{"compound": "wolframite-type ScTaO4", "space_group": "P2/c", "system": "-1% uniaxial strain along [010]", "method": "hybrid DFT (HSE06)", "calculated minimum vertical band gap [eV]": 5.826, "strain energy Es [meV/atom]": 0.672, "longitudinal stress in uniaxial tension (+) or compression (−) [GPa]": -1.853}
{"compound": "Cs2AuCl", "space_group": "Cmcm", "system": "+1.2% biaxial strain in the (001) plane", "method": "DFT (r2SCAN)", "strain energy Es [meV/atom]": 0.786, "mean in-plane stress σ∥ (positive = tensile) [GPa]": 0.246}
{"compound": "Al₅AsN₂P₂", "space_group": "I4̄m2", "method": "hybrid DFT (HSE06)", "calculated bandgap energy [eV]": 1.83}
{"compound": "ordered Ga₀.₂Al₀.₈N", "space_group": "I4̄", "system": "at 5 GPa", "method": "HSE06+BSE", "refractive index n at 589 nm with electron-hole interaction": 2.214}
{"compound": "Au₃In", "space_group": "P4/mmm", "method": "BEEF-vdW", "lowest zone-center optical phonon frequency (negative if imaginary) [1/cm]": 44.49}
{"compound": "As₃Ga₂In₂Sb", "space_group": "Amm2", "method": "DFT (PBEsol)", "Debye temperature from elastic wave velocities [K]": 256.0}
{"compound": "CuO₄Sn₃", "space_group": "Amm2", "method": "HLE17", "near-Fermi-level density of states (DOS, window half-width ≈ 0.2 eV) [states/eV per atom]": 0.286}
{"compound": "ordered Mg₀.₅Zn₀.₅O", "space_group": "P4/nmm", "system": "uniaxial strain ε = -1.5% along [100]", "method": "DFT (PBEsol)", "remark": "without LO-TO splitting", "maximum zone-center phonon frequency (no LO-TO splitting) [1/cm]": 563}
{"compound": "Cd₅HgSe₄Te₂", "space_group": "P3m1", "method": "DFT (PBEsol)", "formation energy from the elements [eV atom⁻¹]": -0.43}
{"compound": "ordered Cu₃Se₁.₅S₀.₅", "space_group": "R3", "method": "vdW-DF3-opt2", "near-Fermi-level density of states (DOS, window half-width ≈ 0.4 eV) [states/eV per atom]": 0.668, "formation energy referenced to the R32 phases of Cu₃S₂ and Cu₃Se₂ [meV/atom]": 3.041}
{"compound": "LuS₄Ta", "space_group": "C2/c", "method": "BEEF-vdW", "direction-averaged hole mass mh (harmonic mean) [m_e]": 0.422}
{"compound": "N₆Nb₄VZr", "space_group": "R3", "method": "DFT (r2SCAN)", "formation energy from the elements [eV atom⁻¹]": -1.37}
{"compound": "Ca₃PbPd₆Sn₂", "space_group": "C2/m", "method": "MACE-MPA-0 (machine-learned potential)", "formation energy from the elements [eV atom⁻¹]": -0.66}
{"compound": "ordered Mo₀.₅W₀.₅S₃", "space_group": "C2/m", "method": "DFT-LDA", "polycrystalline shear wave velocity [km/s]": 3.055, "Debye temperature from elastic wave velocities [K]": 385.8}
{"compound": "NSc₃", "space_group": "R3̄c", "method": "MS1", "near-Fermi-level density of states (DOS, window half-width ≈ 0.2 eV) [states/eV per atom]": 1.209}
{"compound": "ilmenite-type zinc metasilicate", "space_group": "R3̄", "system": "[11̄00] axis strained by -2.25%, remaining dimensions unchanged", "method": "DFT (r2SCAN)", "remark": "without LO-TO splitting", "maximum zone-center phonon frequency (no LO-TO splitting) [1/cm]": 820}
{"compound": "Ag₂BaCaP₂", "space_group": "P3̄m1", "method": "PET-OMAD-S (machine-learned potential)", "remark": "without LO-TO splitting", "maximum zone-center phonon frequency (no LO-TO splitting) [1/cm]": 249}
{"compound": "full-Heusler AlRu₂Ta", "method": "SCAN", "remark": "doubtful: so small a gap may close between the k-points", "calculated bandgap energy [eV]": 0.07}
{"compound": "Al₃PtTiW", "space_group": "Amm2", "method": "PET-OMat-S (machine-learned potential)", "lowest zone-center optical phonon frequency (negative if imaginary) [1/cm]": 103.5}
{"compound": "CN₄Zr₅", "space_group": "P6̄m2", "method": "DFT (PBEsol)", "remark": "without LO-TO splitting", "maximum zone-center phonon frequency (no LO-TO splitting) [1/cm]": 593}
{"compound": "ClTeTl₃", "space_group": "C2/m", "method": "hybrid DFT (HSE06)", "calculated bandgap energy [eV]": 0.87}
{"compound": "Bi₄Ir₄Se₃Te", "space_group": "R3", "method": "HISS", "average electron effective mass [m_e]": 0.51}
{"compound": "GeTiZr", "space_group": "Ima2", "method": "MACE-MPA-0 (machine-learned potential)", "bulk modulus K [GPa]": 112}
{"compound": "AlGaGe₂O₈Sr", "space_group": "P3", "method": "hybrid DFT (HSE06)", "calculated bandgap energy [eV]": 5.26}
{"compound": "aluminum arsenate", "space_group": "I4̄", "method": "DFT (r2SCAN)", "calculated bandgap energy [eV]": 5.27}
{"compound": "Th3P4", "space_group": "R-3m", "method": "DFT (PBEsol)", "unit-cell edge length a [Å]": 4.650, "c-axis length [Å]": 27.12, "volumetric mass density [g/cm3]": 8.045, "average nearest-neighbour interatomic distance [Å]": 2.825, "experiment": "Th3P4 (I-43d): density 8.59 g/cm³ (X-ray)"}
{"compound": "KAgSnF6", "space_group": "P312", "method": "DFT-LDA", "average electron effective mass [m_e]": 0.63}
{"compound": "AuCa₃Ru₂", "space_group": "P4/mmm", "method": "MACE-MPA-0 (machine-learned potential)", "formation energy from the elements [eV atom⁻¹]": 0.06}
{"compound": "titanium carbide", "space_group": "P6/mmm", "method": "v2-sregTM", "near-Fermi-level density of states (DOS, window half-width ≈ 0.2 eV) [states/eV per atom]": 0.380}
{"compound": "Hf₂In₅Li₄Zn", "space_group": "I4/mmm", "method": "hybrid DFT (HSE06)", "formation energy from the elements [eV atom⁻¹]": -0.26}
{"compound": "strontium disulfide", "space_group": "C2/c", "method": "DFT (r2SCAN)", "atomic volume [Å3/atom]": 25.7}
{"compound": "ordered GaP₀.₂As₀.₈", "space_group": "I4̄", "method": "DFT (r2SCAN)", "atomic volume [Å3/atom]": 22.2}